Simulation summary

The band of the O-H stretch of OH bonded to Hf (the highest in wavenumber of 3 such; one mode per cell) at the reacting site before the step Hf-O-H* + TiCl4 → Hf-O-TiCl3* + HCl (earlier: HfCl4 binds at O-H and loses Cl as HCl, then H2O replaces the grafted group's Cl with OH, releasing HCl (three times)) on (101)-oriented alpha-cristobalite SiO2 with 4.9 Q3 Si-OH surface sites per nm² (cell area 1.6 nm²) was studied in rev-vdW-DF2 (remark: such values missed their lab check in r2SCAN+rVV10), where its harmonic vibrational frequency equals 3804 cm-1.